First-principles data

At the DFT-PBEsol level, tantalum rhodium boride (TaRh2B4) [#71] (uniaxial strain ε = -0.75% along [001]) shows a density of states within about 0.2 eV of the Fermi level of 0.217 states/eV per atom, an energy relative to the unstrained cell of 0.775 meV/atom and a uniaxial stress, positive in tension of -3.559 GPa.